(023)-oriented FePaSc$_2$ surface (No. 63), nonmagnetic calculation; r2SCAN; work function φ 3.59 eV
Ba4UN4 (C2/m), (001) surface; r2SCAN; work function φ 2.38 eV
(041)-oriented Bi$_2$SrZn surface (No. 63); r²SCAN+rVV10; work function φ 4.00 eV
(132)-oriented GaOTi$_3$ surface (No. 63); r2SCAN; work function φ 3.78 eV
B2 ScRh (Pm-3m), (110) surface; r2SCAN; work function φ 3.98 eV
(103)-oriented Al$_2$La$_3$O$_7$ surface (No. 139); r2SCAN; work function φ 2.08 eV
(001)-oriented Fe$_6$GeV surface (No. 123); r2SCAN; work function φ 4.16 eV
(101)-oriented CrB-type GeY surface; r²SCAN+rVV10; work function φ 3.71 eV
FeSn2 (P6222), (20-21) surface; r2SCAN; work function φ 4.30 eV
(111)-oriented Ca$_5$Cu$_2$ surface (No. 15); r2SCAN; work function φ 2.70 eV
(130)-oriented CGeHf$_3$ surface (No. 63); r2SCAN; work function φ 4.08 eV
Ho3TlN (Pm-3m), (110) surface; r2SCAN; work function φ 2.81 eV
(10$\bar{1}$)-oriented CO$_2$Sc$_3$ surface (No. 15); r2SCAN; work function φ 1.84 eV
MnFe4Ga (P-1), (-221) surface; r2SCAN; work function φ 4.59 eV
HoRuSi (Pnma), (101) surface; r2SCAN; work function φ 3.03 eV
(102)-oriented Cu$_3$GaTe$_4$ surface (No. 121); r²SCAN+rVV10; work function φ 5.26 eV